{"compound": "a-InGaZnO4 (low density, 5.53 g/cc)", "system": "Zn atom (bonded to 4 O; 3.86 Å from the defect) at an O vacancy holding two H (charge +2; as one H on metal and a hydroxyl; the missing O was bonded to 4 In; nearest metals In at 2.3 Å, In at 2.3 Å, In at 2.3 Å, In at 2.6 Å and Ga at 3.6 Å)", "method": "HSE06 on r²SCAN geometries", "remark": "such values missed their lab check; a learned potential made the glass; the sign means little, as η is near 1", "⁶⁷Zn quadrupole coupling constant (C_Q) [MHz]": -22.0}